DFT results

* PbCdSSe [R3m], neutral S-on-Se antisite, 28-atom cell, from the pure elements: optB88-vdW (remark: doubtful: it includes the strain energy of another functional's geometry) defect formation enthalpy ΔHf -0.33 eV
* SnPb₄Se₅ [No. 12], neutral tin antisite on the selenium site (site 2 of 3), 30-atom simulation cell, with respect to the elemental phases: SevenNet-0 (machine-learned potential) defect formation enthalpy ΔHf 1.61 eV
* Y2TaNbO8 [P2], neutral O vacancy (site 4 of 4), 24-atom cell, from the pure elements: GGA-PBE defect formation enthalpy ΔHf 6.29 eV
* ordered Mn₃In₀.₅Ga₀.₅C [No. 225], neutral indium vacancy, 40-atom simulation cell, with respect to the elemental phases: GGA-PBEsol defect formation enthalpy ΔHf 2.64 eV
* Ga₃CuLa [No. 107], neutral gallium antisite on the copper site, 25-atom simulation cell, with respect to the elemental phases: optB88-vdW (remark: doubtful: it includes the strain energy of another functional's geometry) defect formation enthalpy ΔHf 0.12 eV
* NaLiTaNbO6 [R3], neutral Nb-on-Na antisite, 40-atom cell, from the pure elements: GGA-PBEsol defect formation enthalpy ΔHf 2.97 eV
* zinc-blende aluminum antimonide, neutral antimony vacancy, Al-rich limit, 32-atom supercell: r2SCAN+D4 (remark: doubtful: it includes the strain energy of another functional's geometry) defect formation enthalpy ΔHf 3.98 eV
* ordered GeS₀.₂₅Se₀.₅Te₀.₂₅ [No. 6], neutral sulfur antisite on the selenium site (site 1 of 2), 32-atom simulation cell, with respect to the elemental phases: optB86b-vdW (remark: doubtful: it includes the strain energy of another functional's geometry) defect formation enthalpy ΔHf -0.20 eV